Calculated properties

| Crystal | Functional | Remark | log10 of the site-normalized forward rate constant in s⁻¹ at unit coverages, 200 °C | log10 of the site-normalized forward rate constant in s⁻¹ at unit coverages, 300 °C | log10 of the site-normalized forward rate constant in s⁻¹ at unit coverages, 400 °C | log10 of the reverse rate constant in s⁻¹ at 300 °C, per site at unit coverages |
|---|---|---|---|---|---|---|
| elementary step CH3NC(CH2)NCH2* + O* → CH3NC(CH2)NCH* + OH* on Ru(10-11) | harmonic transition-state theory on rev-vdW-DF2 | this method missed its lab check on barriers | -0.1 | 2.3 | 3.9 | 4.4 |